Computed values

ordered Ge$_{0.9}$Si$_{0.1}$ (I-4m2) | DFT (r2SCAN) | computed widest gap near the Fermi level 0.565 eV | computed gap between filled and empty levels 0.565 eV
ZnLi$_{3}$Pt$_{3}$Ge (Pmm2) | DFT (PBEsol) | computed band gap 0.0 eV
SeS$_{5}$ (P1) | rSCAN (remark: doubtful: it includes the strain energy of another functional's geometry) | energy of mixing from Se and S in the P3121 structure 10.47 meV/atom
thorium dodecaboride (001) surface (Fm-3m), 11.3 Å film | r2SCAN+SOC | computed band gap 0.0 eV
Ru$_{2}$LaP$_{2}$ (101) surface (I4/mmm), 3.8 Å film | DFT (PBEsol) | mean distance to the nearest neighbour 2.409 Å | distance between the film's outermost nuclei 2.417 Å | shortest distance between two atoms 2.252 Å
Bi$_{4}$Sb$_{2}$Te$_{9}$ (P-1), Sn dopant on a Sb site, 1 in 4 | vdW-DF-cx (remark: doubtful: it includes the strain energy of another functional's geometry) | substitution energy -0.2 eV
ordered Hf$_{0.25}$Zr$_{0.75}$N (Pm-3m) | PET-OMat-S (machine-learned potential) | volume 12 Å³/atom
2H-VS2 (P63/mmc), sheet, 1 layer | PBE+D3(BJ) | ionization energy 5.9 eV
half-Heusler SnAuSc (110) surface, 11.3 Å film | DFT (PBEsol) | mean distance to the nearest neighbour 2.740 Å | distance between the film's outermost nuclei 9.561 Å | shortest distance between two atoms 2.649 Å
BaSnPCl (R3m), sheet, 2 layers | rev-vdW-DF2 | mean distance to the nearest neighbour 2.906 Å | height between the outermost atoms 13.21 Å | mean spacing of the layers 8.104 Å
Ge6Si6SeN15 (R3) | DFT (PBEsol) | lattice constant a 9.551 Å | lattice constant c 11.73 Å
Ga$_{2}$Y (P6/mmm), neutral Y vacancy, 24-atom cell | DFT (r2SCAN) | mean outward shift of the defect site's first shell of neighbours 0.003 Å | largest shift of a host atom 0.025 Å
RhRu (11-20) surface (P-6m2), 4.0 Å film | RPBE | work function 4.4 eV
NaLiMgC2O6 (R3) | DFT (PBE) | volume 11 Å³/atom
Ge$_{2}$BiSb$_{3}$Te$_{5}$Se$_{3}$ (Cm) | DFT (PBEsol) | mean distance from Te to its 2 nearest neighbours 2.902 Å | mean distance from Se to its 2 nearest neighbours 2.732 Å
IrRuO$_{4}$ (Cmmm), P dopant on an O site (next to 2 Ir and 1 Ru), under -1.5% of biaxial strain in the (100) plane ({110} on the underlying tetragonal axes), 1 in 16 | DFT (LDA) | density of states within about 0.4 eV of the Fermi level 0.519 states/eV per atom
Ta$_{3}$Ge$_{4}$Si$_{2}$ (001) surface (C2), 13.4 Å film | DFT (PBEsol) | work function 4.4 eV
Ti$_{2}$ZrSe$_{6}$, isolated sheet | DFT (PBE) (remark: doubtful: the cell and its end members may not have kept one structure) | energy of mixing from TiSe2 and ZrSe2 as such sheets 15.63 meV/atom
ZnCuO$_{2}$, (110) slab, about 8 Å thick ({110} on the underlying tetragonal axes) | optB88-vdW | electron affinity 4.6 eV
manganese telluride (Cmc2$_{1}$), neutral Mn antisite on the Te site, 32-atom cell | DFT (PBEsol) (remark: doubtful: the moment doesn't fit the electron count, so bands are partly filled on this k-mesh) | net spin moment of the cell 3.451 μB | largest spin moment on one atom 4.142 μB
ordered GaTe$_{0.5}$Se$_{0.5}$ (R3m), isolated sheet, 4 layers | PBE+D3(BJ) (remark: doubtful) | electron affinity 3.8 eV
Nb$_{2}$TaHf$_{2}$C$_{5}$ (C2/m) | DFT (r2SCAN) | density of states within about 0.4 eV of the Fermi level 0.284 states/eV per atom
2H delafossite copper gallium oxide, neutral Cu antisite on the Ga site, 32-atom cell | PBEsol+D3 (remark: doubtful: the moment doesn't fit the electron count, so bands are partly filled on this k-mesh) | net spin moment of the cell 1.664 μB | largest spin moment on one atom 0.716 μB
zinc-blende ZnSe (110) surface, 17.9 Å film | rev-vdW-DF2 (remark: doubtful: it includes the strain energy of another functional's geometry) | surface energy 0.5 J/m2; vs experiment: surface energy = 0.6 J/m² ((110) face, fracture energy, fracture experiments)